With r2SCAN meta-GGA, we obtain for interstitial Au in HfZrO4 [P21] (an ordered alloy) (remark: the guest may have taken a host atom's site; this charge state isn't settled) a nearest-neighbour distance dNN of Au (neighbour: Zr), charge -2 of 2.46 Å.